DFT results

We ran r²SCAN on the Hf₂N₃Y (101̄2) surface (P3̄m1, no. 164) and found that its r2SCAN molecular adsorption energy of CH₄ is -0.14 eV.
We ran r²SCAN on the D023 hafnium trialuminide (114) surface and found that its r2SCAN molecular adsorption energy of CH₄ is -0.18 eV.
We ran r²SCAN on the Ga₂Ge₃Sc₃ (310) surface (I4cm, no. 108) and found that its r2SCAN molecular adsorption energy of CH₄ is -0.25 eV.
When the ordered Ga₀.₂Al₀.₈Sb (010) surface (Imm2, no. 44) is calculated with r²SCAN, the r2SCAN molecular adsorption energy of CH₄ is -0.08 eV.
When the AcLiN (110) surface (P4/nmm, no. 129) is calculated with r²SCAN, the r2SCAN molecular adsorption energy of CH₄ is -0.12 eV.
When the Cr₄InS₈ (100) surface (F4̄3m, no. 216) is calculated with r²SCAN, the r2SCAN molecular adsorption energy of CH₄ is -0.07 eV.
We ran r²SCAN on the NiO₂Rb₂ (110) surface (I4/mmm, no. 139) and found that its r2SCAN molecular adsorption energy of CH₄ is -0.12 eV.
We ran r²SCAN on the CuEr₃Ga₃ (201̄) surface (C2/m, no. 12) and found that its r2SCAN molecular adsorption energy of CH₄ is -0.20 eV.
We ran r²SCAN on the CuSnY (101̄2) surface (P6₃mc, no. 186) and found that its r2SCAN molecular adsorption energy of CH₄ is -0.25 eV.
When the (011) surface of HoFeAl (Amm2) is calculated with r²SCAN, the r2SCAN molecular adsorption energy of CH₄ is -0.18 eV.
When the AlFeSc (011) surface (Amm2, no. 38) is calculated with r²SCAN, the r2SCAN molecular adsorption energy of CH₄ is -0.19 eV.
When the (20-1) surface of Sr2PdIn3 (Cm) is calculated with r²SCAN, the r2SCAN molecular adsorption energy of CH₄ is -0.16 eV.
When the ordered In₀.₁₂₅Ga₀.₈₇₅As (110) surface (F4̄3m, no. 216) is calculated with r²SCAN, the r2SCAN molecular adsorption energy of CH₄ is -0.09 eV.
When the (111) surface of La3IrCd3 (Fd-3m) is calculated with r²SCAN, the r2SCAN molecular adsorption energy of CH₄ is -0.18 eV.
When the hexagonal hafnium diboride (101̄1) surface is calculated with r²SCAN, the r2SCAN molecular adsorption energy of CH₄ is -0.16 eV.
When the AsCuGeTe (112) surface (I2₁2₁2₁, no. 24) is calculated with r²SCAN, the r2SCAN molecular adsorption energy of CH₄ is -0.05 eV.
We ran r²SCAN on the (101) surface of ScCoSn (Pnma) and found that its r2SCAN molecular adsorption energy of CH₄ is -0.22 eV.
We ran r²SCAN on the DyPd₄Si₃ (102) surface (P4/mmm, no. 123) and found that its r2SCAN molecular adsorption energy of CH₄ is -0.22 eV.
When the AlNi₅Sc₁₂ (100) surface (Immm, no. 71) is calculated with r²SCAN, the r2SCAN molecular adsorption energy of CH₄ is -0.13 eV.
We ran r²SCAN on the (101) surface of DyIrGe (Pnma) and found that its r2SCAN molecular adsorption energy of CH₄ is -0.24 eV.
We ran r²SCAN on the (011) surface of Y7Pd2Te2 (Imm2) and found that its r2SCAN molecular adsorption energy of CH₄ is -0.16 eV.
When the AgNi₆Y₁₂ (110) surface (Im3̄, no. 204) is calculated with r²SCAN, the r2SCAN molecular adsorption energy of CH₄ is -0.19 eV.
We ran r²SCAN on the CuEuGa₂ (010) surface (Cmcm, no. 63) and found that its r2SCAN molecular adsorption energy of CH₄ is -0.19 eV.
When the hafnium(IV) selenide (100) surface (Fd3̄m, no. 227) is calculated with r²SCAN, the r2SCAN molecular adsorption energy of CH₄ is -0.14 eV.
When the Pd₂Ta₅ (001) surface (I4/mmm, no. 139) is calculated with r²SCAN, the r2SCAN molecular adsorption energy of CH₄ is -0.08 eV.
We ran r²SCAN on the CuGaSTe (010) surface (Cc, no. 9) and found that its r2SCAN molecular adsorption energy of CH₄ is -0.08 eV.
We ran r²SCAN on the Au₃Bi₄Nd₃ (110) surface (I4̄3d, no. 220) and found that its r2SCAN molecular adsorption energy of CH₄ is -0.28 eV.
When the (0001) surface of Zr2Zn3Ga (R-3m) is calculated with r²SCAN, the r2SCAN molecular adsorption energy of CH₄ is -0.26 eV.
When the Bi₅Ga₂O₁₂ (100) surface (C2/m, no. 12) is calculated with r²SCAN, the r2SCAN molecular adsorption energy of CH₄ is -0.13 eV.
We ran r²SCAN on the La₄OZn₂ (100) surface (Fd3̄m, no. 227) and found that its r2SCAN molecular adsorption energy of CH₄ is -0.21 eV.
When the (10-10) surface of Zr5Sn3Si (P63/mcm) is calculated with r²SCAN, the r2SCAN molecular adsorption energy of CH₄ is -0.11 eV.
When the B₄Rh₄Th (001) surface (P4₂/nmc, no. 137) is calculated with r²SCAN, the r2SCAN molecular adsorption energy of CH₄ is -0.24 eV.